Computed values

[optB86b-vdW] orthorhombic TlCs₃PoS (Pmn2₁): formation energy from the elements = -0.92 eV/atom
[r²SCAN+U] MnCrIr2O5F3 (Pmn21): shear modulus = 71 GPa, tensile modulus = 189 GPa
[r²SCAN] LaMnSi (P4/nmm): density = 5.54 g cm⁻³, cohesive energy = 4.55 eV/atom, density of states at the Fermi level = 0.324 per eV per atom
[r²SCAN] tetragonal Al₃Ga₂Ti₂Ge (P4mm): density = 5.21 g cm⁻³, formation energy with respect to competing phases = 16 meV per atom, cohesive energy = 4.11 eV/atom, density of states at the Fermi level = 0.25 per eV per atom
[r²SCAN] cristobalite-type boron arsenate: density = 3.63 g cm⁻³, formation energy with respect to competing phases = -50 meV per atom [measured: density = 3.64 g/cm³]
[r²SCAN+U] tetragonal CrHgRb₂F₄ (I4/mmm): V/N = 19.9 Å³ per atom
[r²SCAN] hexagonal Ir₃SrB₂ (P6/mmm): V/N = 13.7 Å³ per atom
[r²SCAN] tetragonal Co₆P (P4/mmm): largest atomic magnetic moment = 2.10 μ_B, saturation magnetisation μ_0M_s = 1.39 T, magnitude of the spin polarisation of the Fermi-level density of states = 66 %, energy advantage of parallel spin alignment over the best alternative arrangement = 311 meV per magnetic atom